First-principles data

Sn on Si's site near the interface of pseudomorphic Si0.75Ge0.25 on Si(001) (2.1 Å into the Si0.75Ge0.25 from interface 1, at a site bonded to 4 Si, Fermi level at the VBM of Si0.75Ge0.25, against grey Sn and Si) was studied in HSE (remark: one site in one model; a hybrid's energy for a metal is a doubtful reference; not checked against measurements), where its ΔHf (q = 0) equals 0.59 eV.
near-interfacial O_i defect in an a-ZrO2/a-Al2O3 stack (5.3 Å into the amorphous ZrO2 from interface 1, bonded to 1 O + 2 Zr at charge +2, bonded to 3 Zr at charge -2, Fermi level at the VBM of amorphous ZrO2, against O2 molecules) was studied in HISS (remark: one site in one model; not converged with the cell's size; its depth differs with its charge; not checked against measurements), where its ΔHf (q = -1) equals 3.68 eV and its ΔHf (q = -2) equals 4.98 eV.
CF3C(O)CHC(CF2)OH on the Al/Cu-terminated η2-CuAl(001) surface, with a the longest and b the shortest cell axis was studied in rev-vdW-DF2 (remark: this method missed its lab check; some starts fell apart, so it may be short-lived), where its formation energy relative to H2O(g), CH4(g), HF(g) and H2(g) equals 7.35 eV.
Within HSE, interstitial Si near the interface of HfO2/SiO2 on Si(001) (2.5 Å into the amorphous HfO2 from interface 2, the first interface of SiO2 with HfO2, bonded to 1 Hf + 3 O at charge +2, bonded to 1 Hf + 3 O at charge 0, Fermi level at the VBM of Si, against Si) (remark: one site in one model; includes a wider rearrangement of the stack; not converged with the cell's size; not checked against measurements) is found to have a ΔHf (q = +2) of -0.45 eV.
Al(C2H5)3Cl adsorbed on Al-terminated D023-ZrAl3(110) was studied in rev-vdW-DF2 (remark: this method missed its lab check), where its E_f (vs. Al(s), CH4(g), HCl(g), H2(g)) equals 1.68 eV.
Si(CH3)(N(CH3)2) adsorbed on W(110) was studied in r²SCAN+rVV10//rev-vdW-DF2 (remark: the same calculation in rev-vdW-DF2 missed its lab check), where its formation energy relative to CH4(g), SiH4(g), NH3(g) and H2(g) equals -0.54 eV.
Within rev-vdW-DF2, atomic O on Si-terminated TaSi2(10-12) with 11.8 O per nm² preadsorbed (slab cell with a surface area of 1.53 nm²) (remark: this method missed its lab check on clean surfaces; the surface itself rearranges; the layer rearranges into a lower form than its reference; the layer has a lower arrangement that the search missed) is found to have a formation energy (reference species: H2O(g), H2(g)) of -1.71 eV and an E_ads − E_ads(clean surface), positive if weaker of -0.23 eV.
Within HISS, silicon on the carbon site near the interface of SiO2 with the polar faces of 4H-SiC (model 3) (6.4 Å into the 4H-SiC from interface 1, the Si face, (0001), of 4H-SiC against SiO2, at a site bonded to 4 Si, Fermi level at the VBM of 4H-SiC, against Si and graphite) (remark: one site in one model; not checked against measurements) is found to have a ΔHf (q = +2) of 3.87 eV, a ΔHf (q = +1) of 3.72 eV and a ΔHf (q = 0) of 4.24 eV.
Within optB88-vdW//rev-vdW-DF2, OH/Rh(111) (methylcyclopentadienyl precoverage 1.9 nm⁻²) (slab cell with a surface area of 1.57 nm²) (remark: the same calculation in rev-vdW-DF2 missed its lab check on clean surfaces) is found to have a formation energy (reference species: H2O(g), H2(g)) of -0.08 eV.
W replacing Hf near the interface of amorphous HfO2 on a single WS2 layer (5.7 Å into the amorphous HfO2 from interface 1, at a site bonded to 6 O, Fermi level at the VBM of monolayer WS2, against bcc W and hcp Hf) was studied in HSE06+D3(BJ) (remark: one site in one model; a hybrid's energy for a metal is a doubtful reference; not checked against measurements), where its ΔHf (q = +2) equals 2.22 eV, its ΔHf (q = +1) equals 3.84 eV and its ΔHf (q = 0) equals 6.15 eV.
Within r²SCAN, a Ga vacancy near the interface of pseudomorphic Al0.25Ga0.75N on GaN(0001) (3.5 Å into the Al0.25Ga0.75N from interface 2, the N face, (000-1), of GaN against Al0.25Ga0.75N, at a site bonded to 4 N, Fermi level at the VBM of GaN, against α-Ga) (remark: one site in one model; the defect moves or rebonds away from this site; includes a wider rearrangement of the stack; not checked against measurements) is found to have a ΔHf (q = +4) of 8.09 eV, a ΔHf (q = +3) of 7.59 eV and a ΔHf (q = +2) of 7.94 eV.
Within r²SCAN+rVV10, interstitial H near the interface of amorphous Al2O3 on monolayer WSe2 (0.4 Å into the monolayer WSe2 from interface 2, bonded to 1 O at charge +1, bonded to 1 Al at charge -1, Fermi level at the VBM of monolayer WSe2, against H2 molecules) (remark: one site in one model; its depth differs with its charge; not checked against measurements) is found to have a ΔHf (q = -1) of 2.19 eV.